Simulation summary

We ran DFT (PBEsol) on trigonal In₂PAs (#156) (P3m1 order with 33% unlike pairs) and found that its ΔEf is -0.21 eV atom⁻¹.

We ran PBE+D3(BJ) on rhombohedral Mg₂PBr (#160) and found that its average volume per atom is 26.5 A^3/atom.